Computed values

optB88-vdW predicts that an Ir2ZnAl(110) slab in No. 225 (12.7 Å film) (remark: doubtful: it includes the strain energy of another functional's geometry) has a γ_surf of 2.32 J/m². PBEsol gives a Pb4SSeTe2(010) slab in No. 12 (6.6 Å film) a γ_surf of 0.54 J/m². r²SCAN gives a Cs2IrClBr5(100) slab in No. 107 (14.7 Å film) a γ_surf of 0.11 J/m². r²SCAN gives the (010) surface of Ga2Al2PSb3 in Cm (10.5 Å film) a γ_surf of 0.61 J/m².